Calculated properties

| crystal | space group | theory | elastic constant C44 [GPa] | isotropic Poisson ratio (VRH) | polycrystalline longitudinal sound velocity [km/s] | isotropic aggregate VS [km/s] | elastic Debye temperature θD [K] |
|---|---|---|---|---|---|---|---|
| ordered Hf₁.₅Zr₀.₅Al | P-3m1, trigonal | MACE-MPA-0 (machine-learned potential) | 68.91 | 0.275 | 4.616 | 2.570 | 314.3 |
| InAuSn | F-43m, cubic | HSEsol | 19.81 | 0.385 | 3.235 | 1.398 | 164.0 |
| Ta₄Pt | R-3m, rhombohedral | PET-OMat-S (machine-learned potential) | 58.12 | 0.373 | 4.070 | 1.830 | 236.3 |
| K3ScCl6 | R-3 | MACE-MPA-0 (machine-learned potential) | 6.33 | 0.314 | 3.545 | 1.846 | 194.1 |